Formula & Case & Functional & Remark & ¹⁷O isotropic hyperfine coupling constant [MHz] & Smallest-magnitude principal value of the ¹⁷O hyperfine tensor [MHz] & Intermediate-magnitude principal value of the ¹⁷O hyperfine tensor [MHz] & ¹⁷O hyperfine tensor eigenvalue of greatest magnitude [MHz] \\
\hline
low-density a-InGaZnO$_4$ model with ρ = 4.75 g·cm⁻³ & O atom (neighbours Ga at 1.86 Å (which has 4 O), In at 2.10 Å (3 O), In at 2.19 Å (6 O); 2.96 Å from the defect) at an O vacancy holding one H (charge 0; as H on metal; the missing O was bonded to 2 In and 1 Zn; nearest metals Zn at 1.7 Å, In at 2.3 Å, In at 2.4 Å, Ga at 3.2 Å and Ga at 3.7 Å) & HSE06 on r2SCAN geometries & not checked against measurements; a learned potential made the glass; this form is never the stable one in HSE06 & -80.5 & -70.6 & -71.0 & -99.9 \\
amorphous 1:1:2 indium-gallium-zinc oxide & O atom (neighbours Ga at 1.85 Å (which has 3 O), Zn at 2.00 Å (4 O), Zn at 2.12 Å (5 O), In at 2.26 Å (6 O); 3.03 Å from the defect) at an O vacancy (charge +1; the missing O was bonded to 2 In, 1 Ga and 1 Zn; nearest metals Ga at 1.9 Å, In at 2.1 Å, Zn at 2.5 Å, In at 2.7 Å and Ga at 3.0 Å) & LAK on r2SCAN geometries & not checked against measurements; a learned potential made the glass; this form is never the stable one in HSE06 & -40.0 & -31.3 & -31.6 & -57.0 \\
amorphous Ga-Zn mixed oxide with a molar Ga-to-Zn ratio of 5:1 & O atom (neighbours Ga at 1.87 Å (which has 4 O), Ga at 1.91 Å (4 O), Ga at 2.07 Å (5 O); H at 2.00 Å; 2.0 Å from the defect) at interstitial H (charge 0; as H on metal; nearest metals Ga at 2.0 Å, Ga at 2.1 Å, Ga at 2.3 Å, Ga at 2.5 Å and Ga at 3.0 Å) & r²SCAN & a learned potential made the glass; this form is never the stable one in HSE06 & -60.0 & -31.0 & -32.0 & -118 \\
amorphous Ga-Zn oxide (Ga:Zn = 1:5) & O atom (neighbours Zn at 1.91 Å (which has 3 O), Zn at 2.01 Å (4 O), Zn at 2.05 Å (4 O), Zn at 2.08 Å (4 O); 3.82 Å from the defect) at an O vacancy holding one H (charge 0; as H on metal; the missing O was bonded to 5 Zn; nearest metals Zn at 2.0 Å, Zn at 2.2 Å, Zn at 2.2 Å, Zn at 2.4 Å and Zn at 2.4 Å) & LAK on r2SCAN geometries & not checked against measurements; a learned potential made the glass; it may ionize in a larger cell; this form is never the stable one in HSE06 & -49.8 & -39.7 & -40.0 & -69.7 \\